First-principles data

When SrCu₃Sb₂ (space group C2/m, monoclinic) is calculated with DFT-r2SCAN, the average interband dielectric loss factor ε″ over the 800–2500 nm band is 17.
When Mn₃Zn₁₁ (space group Immm, orthorhombic) is calculated with DFT-r2SCAN, the compression modulus is 88 GPa.
When Hf₂CrZn (space group P4/mmm, tetragonal) is calculated with DFT-r2SCAN, the D(EF) with spin-orbit interaction is 0.73 per eV per atom and the E_coh (SOC) is 4.32 eV/atom.
When Y₃VB₇ (space group Cmcm, orthorhombic) is calculated with DFT-r2SCAN, the V/N is 11.7 Å^3/atom.
We ran DFT-r2SCAN on CaScNi₂Ga (space group Imm2, orthorhombic) and found that its R at λ = 450 nm is 53 %, its R at λ = 550 nm is 51 %, its R at λ = 633 nm is 57 % and its R at λ = 650 nm is 57 %.
When Ta₂VFe₃ (space group R3̄m, rhombohedral) is calculated with DFT-r2SCAN, the compression modulus is 206 GPa.
When Sc₄C₂F₃ (space group P3̄m1, trigonal) is calculated with r²SCAN+rVV10, the ε2 at 3 eV excluding the intraband (Drude) term is 4.8 and the ε2 at 5 eV excluding the intraband (Drude) term is 5.6.
We ran DFT-r2SCAN on Sb-121 Moessbauer spectrometry of Ca₂Pd₂Sb (space group C2/c, monoclinic) and found that its chemical isomer shift of antimony with respect to InSb is 1.62 mm/s, its Mössbauer quadrupole coupling of antimony is -4.66 mm/s, its main component Vzz of the EFG tensor at Sb is 10.6 ×10²¹ V/m² and its EFG asymmetry parameter η at the Sb site is 0.25.